{"compound": "tetragonal NiCoMoS4", "space_group": "P-42m, tetragonal", "method": "r2SCAN+rVV10", "E_f [eV per atom]": -0.40}
{"compound": "tetragonal Mn5FeGe2", "space_group": "P-4m2, tetragonal", "method": "DFT (r2SCAN)", "E_f [eV per atom]": -0.12}
{"compound": "Ag2PtZrO5", "space_group": "Pnma", "method": "DFT (r2SCAN)", "V/N [Å3/atom]": 13.6}
{"compound": "In2MoO5", "space_group": "Immm", "method": "r2SCAN+U", "E_f [eV per atom]": -1.77}